Q: What does the study of doping limits (r2SCAN, against HSE06's band edges) give for Li₄Mg₂GeSi₃Te₄S₈ (space group P1)?
A: The p-type doping limit above the valence-band top is 1.18 eV, the n-type doping limit below the conduction-band bottom is 0.88 eV and the lower doping limit is 0.88 eV.